1. MgZnSe2 in #156, -1% (0001) biaxial strain: PBEsol calculated smallest direct gap 1.603 eV